[TASK] CaPd5 (#191) (remark: not checked against measurements): resistivity–mean free path product for transport along a, constant-λ approximation = 12.7 ×10⁻¹⁶ Ω m², ρλ along the c axis at constant λ = 6.80 ×10⁻¹⁶ Ω m², orientation-averaged ρ₀λ figure of merit in the constant-mean-free-path approximation = 9.83 ×10⁻¹⁶ Ω m²
[r2SCAN meta-GGA] BaCuP (#194), r2SCAN-optimized geometry: resistivity–mean free path product for transport along a, constant-λ approximation = 88.1 ×10⁻¹⁶ Ω m², ρλ along the c axis at constant λ = 177 ×10⁻¹⁶ Ω m², ρ×λ figure of merit (constant mean free path, from the isotropic average of the conductivity tensor) = 106 ×10⁻¹⁶ Ω m²
[LAK] LaPd2Ge2 (I4/mmm), r2SCAN structure: resistivity–mean free path product for transport along a, constant-λ approximation = 15.7 ×10⁻¹⁶ Ω m², ρλ along the c axis at constant λ = 8.63 ×10⁻¹⁶ Ω m², ρ×λ figure of merit (constant mean free path, from the isotropic average of the conductivity tensor) = 12.3 ×10⁻¹⁶ Ω m²
[DFT (PBEsol)] Ca2Cu (#62), r²SCAN meta-GGA geometry, axes labelled c, a, b from longest to shortest (remark: without dispersion, so weakly bound layers or chains may lie too far apart): resistivity–mean free path product for transport along a, constant-λ approximation = 25.0 ×10⁻¹⁶ Ω m², resistivity–mean free path product for transport along b, constant-λ approximation = 19.3 ×10⁻¹⁶ Ω m², ρλ along the c axis at constant λ = 20.1 ×10⁻¹⁶ Ω m², ρ×λ figure of merit (constant mean free path, from the isotropic average of the conductivity tensor) = 21.2 ×10⁻¹⁶ Ω m²